{"formula": "Co2PdNi", "sg": "#187", "xc": "GGA-PBEsol", "E_f [eV/atom]": 0.10}
{"formula": "Ga3BN3P", "sg": "#156", "case": "neutral antisite B on the P sublattice, 32-atom cell", "xc": "r²SCAN", "mean outward NN displacement Δr around the defect [Å]": -0.054, "maximum change in position of a host atom [Å]": 0.201}
{"formula": "V8Cr", "sg": "I4/mmm", "case": "(100) surface, 8.8 Å film", "xc": "r²SCAN", "surface energy per unit area [J m⁻²]": 2.63}
{"formula": "ZrNi2Sn", "sg": "#194", "experiment": "ZrNi2Sn (Heusler, Fm-3m): band gap = 0 eV (a metal, no gap)", "xc": "HSE", "calculated E_g [eV]": 0.00}
{"formula": "Au2Ag7Sn3", "sg": "Amm2", "case": "Hg substituting for Au, 1 in 6", "xc": "HSE", "remark": "doubtful", "substitution energy E_sub [eV]": 0.13}
{"formula": "HgZnSn2Sb4", "sg": "#82", "xc": "r²SCAN", "a-axis length [Å]": 6.443, "length of lattice vector c [Å]": 12.81}
{"formula": "MgCo2P2", "sg": "#69", "xc": "r²SCAN", "bulk elastic modulus [GPa]": 167}
{"formula": "MgAgP", "sg": "#216", "case": "neutral antisite P on the Mg sublattice, 24-atom cell", "xc": "r²SCAN", "remark": "doubtful", "total spin moment per cell [μB]": 0.356, "maximum spin magnetic moment on a single atom [μB]": 0.101}
{"formula": "GaAl3BAs5", "sg": "#160", "case": "(11-20) slab, 3.9 Å film", "xc": "r²SCAN+D4", "surface energy per unit area [J m⁻²]": 0.65}
{"formula": "stannite Cu2ZnGeSe4", "case": "Ta on the Cu site, 1 in 8", "xc": "GGA-PBEsol", "calculated energy separation between the highest filled and lowest empty states [eV]": 0.000}
{"formula": "Ti3V2C5", "case": "(010) film, about 8 Å thick, with Cr for the outermost Ti", "xc": "HSE", "calculated E_g [eV]": 0.00}
{"formula": "Cu3Au-type VIr3", "xc": "r²SCAN", "mean density of states in a window of roughly ±0.4 eV centred on E_F [states/eV per atom]": 0.567}
{"formula": "Ca2PbBr6", "sg": "#162", "case": "(10-10) slab, 18.9 Å film", "xc": "r²SCAN", "surface energy per unit area [J m⁻²]": 0.36}
{"formula": "SnCr2Te4", "sg": "#141", "case": "neutral missing Te atom, 28-atom cell", "xc": "r²SCAN", "remark": "doubtful: the moment doesn't fit the electron count, so bands are partly filled on this k-mesh", "calculated energy separation between the highest filled and lowest empty states [eV]": 0.000}
{"formula": "ZrSnO4", "sg": "#15", "case": "(001) slab, 7.6 Å film", "xc": "r²SCAN", "electron affinity χ [eV]": 3.67}
{"formula": "MgZn3W4O16", "sg": "#5", "xc": "HSE", "E_f [eV/atom]": -2.09}
{"formula": "Fe4Pt4Ni5", "sg": "P-1", "case": "Ga substituting for Ni (next to 4 Fe and 8 Ni), 1 in 10", "xc": "WC", "mean density of states in a window of roughly ±0.4 eV centred on E_F [states/eV per atom]": 0.879, "spin polarisation in the vicinity of the Fermi level [%]": -48.95, "total spin moment per cell [μB]": 31.16, "maximum spin magnetic moment on a single atom [μB]": 2.965}
{"formula": "CrN", "sg": "I4/mmm", "case": "Pb substituting for Cr, 1 in 16", "xc": "r²SCAN+rVV10", "remark": "doubtful: it includes the strain energy of another functional's geometry", "substitution energy E_sub [eV]": 6.47}
{"formula": "Mg2HfGeO6", "sg": "#146", "xc": "RPA@r²SCAN", "ΔE_mix vs. R-3 MgGeO3 and R-3 MgHfO3 [meV atom⁻¹]": 27.75}
{"formula": "Hf2CrN3", "sg": "#71", "case": "neutral interstitial H atom, 30-atom cell, from the pure elements", "xc": "optB88-vdW", "remark": "doubtful: it includes the strain energy of another functional's geometry", "E_form [eV]": 1.80}
{"formula": "BiSb3S2Te4", "sg": "#6", "xc": "rev-vdW-DF2", "volume [Å³/atom]": 30.5}
{"formula": "Bi8Se3", "sg": "#12", "case": "Cl on the Se site (6-fold site), 1 in 9", "xc": "vdW-DF2", "remark": "doubtful", "substitution energy E_sub [eV]": -0.72}
{"formula": "MgRu2Al3", "sg": "#123", "case": "(101) slab, 11.7 Å film", "xc": "HSE", "remark": "doubtful: it includes the strain energy of another functional's geometry", "surface energy per unit area [J m⁻²]": 2.28}
{"formula": "TlGeF2Br", "sg": "#11", "xc": "HSE", "calculated E_g^dir [eV]": 3.561}